crystal; space group; case; functional; remark; result
α-quartz SiO₂; No. 154; C_O–Mg_Si, charge -1, spin 1/2, about C1 symmetry, nucleus: Si with 4 O at 1.60 to 1.63 Å, 2.9 Å from the atom with the most spin; r²SCAN on HSE06 geometries; the isotropic part lacks core polarization; "isotropic ²⁹Si hyperfine coupling a -14.7 MHz; axial ²⁹Si hyperfine coupling b (A∥ = a + 2b) -2.46 MHz"
gaseous CH3CF3; -; name: 1,1,1-trifluoroethane; ωB97M-V//ωB97X-D3(BJ); -; "vertical ionization energy 13.67 eV; adiabatic ionization energy 12.25 eV"
amorphous InGaZnO₄ cooled from the melt at 270 K/ps; -; "Zn atom (bonded to 3 O; to 4 O without the defect; 1.98 Å from the defect) at an O vacancy (charge 0; the missing O was bonded to 2 In and 2 Zn; nearest metals In at 1.4 Å, Zn at 2.0 Å, Zn at 2.0 Å, Zn at 3.3 Å and Ga at 3.3 Å)"; DFT (r2SCAN); "such values missed their lab check; a learned potential made the glass; the structure isn't a minimum in HSE06; includes a lasting rearrangement of the glass; the sign means little, as η is near 1"; "quadrupole coupling C_Q of ⁶⁷Zn 18.4 MHz; field-gradient asymmetry η 0.94"
BH-covered Mo(111); -; 1.2 nm² cell; optB88-vdW//rev-vdW-DF2; -; "mean formation energy per adsorbate (0.8 per nm², against BH3(g) and H2(g)) -1.62 eV; mean formation energy per adsorbate (5.8 per nm², against BH3(g) and H2(g)) -2.08 eV; mean formation energy per adsorbate (8.3 per nm², against BH3(g) and H2(g)) -2.04 eV; mean formation energy per adsorbate (11.6 per nm², against BH3(g) and H2(g)) -1.98 eV; mean formation energy per adsorbate (14.1 per nm², against BH3(g) and H2(g)) -1.81 eV; mean formation energy per adsorbate (17.5 per nm², against BH3(g) and H2(g)) -1.70 eV"
interstitial H in amorphous In-Ga-Zn oxide (In:Ga:Zn = 2:1:3); -; 162-atom sample no. 4, Fermi level at the conduction band minimum, against ½H2; HSE06 (relaxed in HSE06); "a learned potential made the glass; the activation energy is too high, to judge by measurements"; lowest formation energy plus long-range migration barrier (charge +1) 0.01 eV
the aqueous equilibrium [Al(OH)3(H2O)2] ⇌ [Al(OH)4]⁻ + H2O + H⁺; -; -; ωB97M-V/SMD//B3LYP-D4 with 12 explicit outer waters; "this method missed its lab check; the method's mean absolute error on like measurements is 1.6 log units"; "pKa at 25 °C 5.7; standard Gibbs energy of reaction at 25 °C 32.3 kJ/mol"
Si + Xe system (two neutral atoms in free space); -; lowest electronic state found; scalar-relativistic r²SCAN; -; "highest occupied orbital energy (1.2 Å apart) -3.54 eV; highest occupied orbital energy (1.3 Å apart) -3.57 eV; highest occupied orbital energy (1.4 Å apart) -3.62 eV; highest occupied orbital energy (1.5 Å apart) -3.68 eV; highest occupied orbital energy (1.6 Å apart) -3.76 eV; highest occupied orbital energy (1.8 Å apart) -3.90 eV"
single Bi atom on freestanding monolayer h-BN with one N vacancy; -; -; HSE06+rVV10 on r²SCAN+rVV10 geometries; the same calculation in r2SCAN+rVV10 missed its lab check; "binding energy (at its deepest site, against the free atom, positive if bound) 3.68 eV; energy relative to the free atom (at the transition state for passing through) 4.04 eV; energy relative to an adatom on the pristine sheet (at its deepest site) -3.49 eV; energy relative to an adatom on the pristine sheet (at the transition state for passing through) 4.23 eV"